| crystal | case | method | remark | min E<sub>seg</sub> vs. substitutional solute in bulk Al (E<sub>seg</sub> < 0: segregation favored) [eV] |
|---|---|---|---|---|
| nickel at the Σ5 (310)[001] symmetric tilt grain boundary in fcc aluminum | one impurity atom per 1.01 nm² | RPBE | the same calculation in r2SCAN missed its lab check; may depend on the cell's size | -0.81 |